{"compound": "α-cristobalite SiO2(101) surface with 4.9 single silanol groups per nm²", "system": "Cl atom (in Cl3HOTa; bonded to Ta; Cl-Ta 2.38 Å; one of 2 alike) of the adsorbed product of the step O-TaCl4* + H2O → O-TaCl3(OH)* + HCl (earlier: TaCl5 binds at O-H and loses Cl as HCl), surface coverage 0.61 nm⁻²", "method": "HSE06 ΔSCF on r2SCAN+rVV10 geometries", "remark": "not checked against measurements; the product may have lower forms", "ΔE_B(Cl 2p3/2) vs. the mean for inequivalent Ta-bound Cl in TaCl5(g) [eV]": -1.19}
{"compound": "clean Si(100)-p(2×2) with buckled dimers", "system": "Cl atom (bonded to Si, and to Si of the surface) of intact adsorbed SiMe2Cl2, surface coverage 0.85 nm⁻²", "method": "PBEsol ΔSCF on r2SCAN+rVV10 geometries", "remark": "not checked against measurements; at best metastable, as a reacted form is lower", "core-level Cl 2p3/2 binding-energy shift (relative to Cl bonded to Si in gaseous SiMe2Cl2) [eV]": -0.41}
{"compound": "amorphous Al2O3 with a surface OH density of 7.2 nm⁻²", "system": "Cl atom (in Cl3Hf; bonded to Hf; Cl-Hf 2.42 Å) of the adsorbed product of the step O-H* + HfCl4 → O-HfCl3* + HCl, surface coverage 0.90 nm⁻²", "method": "HSE06 ΔSCF on r2SCAN+rVV10 geometries", "remark": "not checked against measurements; one small patch, and a learned potential made the glass; the surface is metastable, as it has a lower form; the product may have lower forms", "Cl 2p3/2 XPS chemical shift referenced to the Cl atom bonded to Hf in the free HfCl4 molecule [eV]": -2.45}
{"compound": "Ru(0001), with a quarter layer of O in hcp hollows (2×2)", "system": "Cl atom (in Cl3Ti; bonded to Ti) of the adsorbed product of the step TiCl4 → TiCl3* + Cl*, coverage 0.99 per nm²", "method": "r2SCAN ΔSCF on r2SCAN+rVV10 geometries", "remark": "not checked against measurements; the product may have lower forms", "Cl 2p3/2 binding energy plus the adsorbate-free surface's work function minus the 2p3/2 binding energy of Cl bonded to Ti in gaseous TiCl4 [eV]": -2.71, "Cl 2p3/2 initial-state shift vs. Ti-bound Cl in TiCl4(g), adsorbate-free surface work function added [eV]": -0.79, "final-state component ΔE_final of the Cl 2p3/2 shift from Cl bonded to Ti in TiCl4 gas, after addition of the work function of the surface without adsorbate [eV]": -1.92}